LuCuSi (P63mc), +3% biaxial strain in the (0001) plane by PBEsol -> calculated VBM–CBM gap 0.00 eV
Li2CaMgBrCl5 (P1) by HSE06 -> calculated VBM–CBM gap 6.48 eV
orthorhombic CdIr₂Y₂ (Immm) by PBEsol -> softest optical mode frequency at q = 0 (negative if unstable) 80.65 1/cm, λ_ep 0.882, electron MFP at 300 K 4.691 nm
Hf5Sc3In (Fmm2) by rev-vdW-DF2 -> calculated VBM–CBM gap 0.00 eV